DFT results

Calculations on BaAgScSe2S [Cmcm] with HSE06+SOC yield an intrinsic Seebeck coefficient along the b axis at 900 K of 63 μV K⁻¹.
Calculations on the scandium zinc phosphide ScZn<sub>3</sub>P<sub>3</sub> [P6<sub>3</sub>/mmc] with r2SCAN+SOC (remark: The undoped crystal's own electrons and holes change the coefficient by 10 μV/K or more up to 10¹⁹ per cm³ at 600 K and up to 10²⁰ at 900 K, and the second set's often at heavier doping and lower temperature too. Those values hang on the gap, and on giving electrons and holes the same relaxation time. r2SCAN usually makes a gap too narrow) yield an undoped thermopower at 300 K with ∇T along a of 54 μV K⁻¹, an undoped thermopower at 600 K with ∇T along a of 6 μV K⁻¹, an undoped thermopower at 900 K with ∇T along a of -12 μV K⁻¹ and an intrinsic c-axis thermopower at 300 K of 397 μV K⁻¹.